DFT results

A Zn atom (bonded to 5 O; 3.17 Å from the defect) at an O vacancy (charge +2; the missing O was bonded to 2 In, 1 Ga and 1 Zn; nearest metals Zn at 2.0 Å, In at 2.4 Å, Ga at 2.6 Å, In at 2.8 Å and Zn at 3.2 Å) in amorphous InGaZnO4 (cooled at 3 K/ps) was studied in HSE06 on r²SCAN geometries (remark: such values missed their lab check; a learned potential made the glass), where its ⁶⁷Zn quadrupole coupling C_Q (eQV_zz/h) equals -19.8 MHz.